When a (001) slab of AlSiP₃ in Pnma, no. 62 (9.1 Å film) is calculated with DFT (PBEsol), the VBM depth below vacuum is 5.2 eV.